Computed values

underdense amorphous InGaZnO4 of density 4.75 g/cm³, O atom (neighbours Ga at 1.85 Å (which has 4 O), In at 2.02 Å (5 O), Zn at 2.07 Å (4 O)), no defects, quench #7, broadening = 1 eV, energy calibrated to expt. ZnO peak / r²SCAN with half a core hole (remark: not checked against measurements; a learned potential made the glass) / cross section at the 1st of 2 maxima in the O K-edge NEXAFS spectrum 1.26 Mb / O K-edge XAS peak cross-section (peak 2 of 2) 0.90 Mb